Formula  Case  Functional  Remark  Bader charge on F in the ground state [e]  net Bader charge of the core-ionized fluorine atom, core-hole charge included [e]  Extra electrons in the adsorbate's Bader volumes with the core hole relative to the ground state (overestimate of charge transfer)
surface-hydroxylated m-HfO2(001) (7.6 OH_br/nm²)  F atom (bonded to Hf of the surface; accepting an H bond from O) of reacted F2 (split into 2 × F (on Hf)), at a coverage of 0.95/nm²  r²SCAN on r²SCAN+rVV10 geometries  other products may be lower  -0.75  0.01  0.23